DFT results

crystal  space group  case  functional  remark  γ_surf [J/m^2]  experiment
In2N5Sc2Y(010) slab  Imm2, #44  film 9.4 angstroms in thickness  GGA-PBE  -  0.87  -
ordered Ga0.5Al0.5As(010) slab  Cm, #8  film 6.0 angstroms in thickness  GGA-PBEsol  -  0.71  -
MoPt2-type Ni2V(001) slab  -  film 15.0 angstroms in thickness  r²SCAN  doubtful: it includes the strain energy of another functional's geometry  2.97  -
AlN (aluminium nitride)  -  (10-10) slab, film 5.4 angstroms in thickness  PBE+D4  doubtful: it includes the strain energy of another functional's geometry  2.37  -
SrZnO2 (strontium zincate)  Pnma, #62  (001) slab, film 5.6 angstroms in thickness  vdW-DF-C09  doubtful: it includes the strain energy of another functional's geometry  1.35  -
InNaPbPt(110) slab  F-43m, #216  film 4.9 angstroms in thickness  GGA-PBE  doubtful: it includes the strain energy of another functional's geometry  0.29  -
AgCuSn(100) slab  I4/mmm, #139  film 4.1 angstroms in thickness  DFT-LDA  doubtful: it includes the strain energy of another functional's geometry  1.23  -
IrPdSi2  Pmn21  (100) surface, 7.0 Å film  PET-OMat-S (machine-learned potential)  -  1.65  -
alpha-Zr  P63/mmc  (10-10) surface, 8.3 Å film  GGA-PBE  doubtful: it includes the strain energy of another functional's geometry  1.77  Zr (α (hcp), P63/mmc): mean surface energy = 1.9 J/m²
Al  Fm-3m  (111) surface, 14.0 Å film  PET-MAD-S 1.6 (machine-learned potential)  -  1.01  Al (Fm-3m): mean surface energy = 1.14 J/m² (at 23-32% of melting temperature, possibly oxidized surface, void annealing)
LiRhAl2  Fm-3m  (110) surface, 6.4 Å film  r²SCAN  doubtful: it includes the strain energy of another functional's geometry  1.48  -
MnNi2Ge2  Cmcm  (001) surface, 4.8 Å film  PET-MAD-S 1.6 (machine-learned potential)  doubtful  0.86  -
GaPt2Sb(100) slab  Pmn2_1, #31  film 5.7 angstroms in thickness  PET-OMat-S (machine-learned potential)  -  0.87  -
CsCl-type CsH  Pm-3m  (110) surface, 10.9 Å film  GGA-PBE  -  0.15  -
ordered Zr0.5Ti0.5Si2(010) slab  Pmmn, #59  film 7.2 angstroms in thickness  GGA-PBEsol  doubtful: it includes the strain energy of another functional's geometry  1.83  -
NiPtSi2(010) slab  Pmc2_1, #26  film 5.7 angstroms in thickness  DFT-LDA  -  2.40  -
chalcopyrite CuGaSe2  I-42d  (110) surface, 4.0 Å film  GGA-PBE  -  0.26  -
AgAlCu(010) slab  Imm2, #44  film 7.9 angstroms in thickness  GGA-PBEsol  -  1.50  -
Be2CaGe2(100) slab  P4/nmm, #129  film 4.0 angstroms in thickness  DFT-LDA  doubtful: it includes the strain energy of another functional's geometry  1.31  -
B2 AlPt(110) slab  -  film 17.3 angstroms in thickness  SevenNet-l3i5 (machine-learned potential)  -  0.83  -
LaFeSi  P4/nmm  (100) surface, 12.1 Å film  GGA-PBE  doubtful: it includes the strain energy of another functional's geometry  1.37  -
ordered Si2.5Ge1.5C(100) slab  I-4m2, #119  film 3.6 angstroms in thickness  rev-vdW-DF2  doubtful: it includes the strain energy of another functional's geometry  0.88  -
anti-CdCl2-type cesium monoxide(11-20) slab  -  film 10.3 angstroms in thickness  TPSS  doubtful: it includes the strain energy of another functional's geometry  0.15  -
GaP (gallium monophosphide)  R-3m, #166  (0001) slab, film 12.9 angstroms in thickness  GGA-PBE  -  1.39  GaP (F-43m): surface energy = 2 J/m² (single crystal, (111) face, indentation bend fracture)
rhombohedral lanthanum gallium oxide(11-20) slab  -  film 5.6 angstroms in thickness  PET-OMat-S (machine-learned potential)  -  0.75  -
TiSi  Cmmm  (010) surface, 8.4 Å film  WC  doubtful: it includes the strain energy of another functional's geometry  1.40  -
Ni2PAs  P-6m2  (11-20) surface, 5.2 Å film  GGA-PBEsol  -  1.12  -
ordered Sc0.5In0.5N(10-10) slab  R-3m, #166  film 5.6 angstroms in thickness  optB86b-vdW  doubtful: it includes the strain energy of another functional's geometry  2.72  -
Cu2LaSn2(100) slab  P4/nmm, #129  film 4.5 angstroms in thickness  GGA-PBE  -  0.84  -
cubic barium dichloride(111) slab  -  film 12.5 angstroms in thickness  PET-MAD-S 1.6 (machine-learned potential)  -  0.23  -
NiAs-type chromium monoantimonide(11-20) slab  P6_3/mmc, #194  film 6.0 angstroms in thickness  revPBE  doubtful: it includes the strain energy of another functional's geometry  0.99  -
BeMgO2(11-20) slab  P3m1, #156  film 13.5 angstroms in thickness  r²SCAN  doubtful: it includes the strain energy of another functional's geometry  0.65  -